Calculated properties

Formula  Symmetry  Case  Theory  Remark  Enthalpy of formation [eV per atom]
Zn2OSe  P4/nmm  -  LDA  doubtful: it includes the strain energy of another functional's geometry  -0.92
GaNiHf4  P4/mcc  -  HSE06  -  -0.34
AgZrSi2  P4/nmm  -  PET-OMat-S (machine-learned potential)  -  -0.36
PbHg2Te3  Cmc2_1  -  OFR2  doubtful: it includes the strain energy of another functional's geometry  -0.15
Ti4N5  I4/m  -  N12  doubtful: it includes the strain energy of another functional's geometry  -1.34
Hf4Te5S  C2/m  -  GGA-PBEsol  -  -0.94
Al3Cu4Ta  P4/mmm  -  rSCAN  doubtful: it includes the strain energy of another functional's geometry  -0.16
AuSn5Sb4  I4/mmm  -  r²SCAN  -  0.03
PtLi7  Fm-3m  -  GGA-PBEsol  -  -0.14
Co4Pt3Fe4Mn  Pmmm  -  GGA-PBEsol  doubtful: it relaxed to a cell whose proportions differ from the given one's by over 8%  -0.07
La2Rh4FeBi3  P-4m2  -  HSE06  not the ground state  -0.69
RhKS2  R3m  -  GGA-PBEsol  -  -0.84
Ni3Cu3Ga2  Pmmm  -  MACE-MPA-0 (machine-learned potential)  -  -0.22
Ni9Pt2Ge  I4/mmm  I4/mmm-ordered, unlike-pair fraction 56%  SevenNet-l3i5 (machine-learned potential)  -  -0.12
Hg5Se4Te  Immm  -  PET-OMat-S (machine-learned potential)  -  -0.03
Hf2PbBaO6  Fm-3m  -  MS1  -  -3.06
Ta6ON5  I4/mmm  -  rMS-RPBEl  -  -0.80
Hf2Si3C5  I-4m2  -  r²SCAN  -  -0.25
BiCu2AgSe4  I-42m  -  r²SCAN  -  -0.19
InZn2Sb2  Fmm2  -  r²SCAN  -  0.01
Al7P3AsSb3  Imm2  -  GGA-PBEsol  -  -0.12
A15 PtMo3  -  -  HSE06  doubtful: it includes the strain energy of another functional's geometry  -0.06
SnHf3O2  C2/m  -  HSE06  -  -1.52
In2TeSe  P3m1  -  rev-vdW-DF2  -  -0.37
AgPd5Se  P4/mmm  -  GGA-PBEsol  -  -0.13
Sr4CoAg3  R-3m  -  r²SCAN  not the ground state  -0.02
AlCd3ScO6  R3m  -  r²SCAN  doubtful: it includes the strain energy of another functional's geometry  -2.20
PdRh4La2As3  P-4m2  -  GGA-PBEsol  -  -0.87
Al2LuYO6  P-3m1  -  r²SCAN  -  -3.58
Co12Mo2WTi  P-6m2  -  SCAN+rVV10  doubtful: it includes the strain energy of another functional's geometry  0.01
C4H5NO4Te  P-1  -  rVV10  -  -0.38
CoC4N2H4F2  Cmmm  -  SOGGA11  not the ground state; doubtful: it includes the strain energy of another functional's geometry  -0.22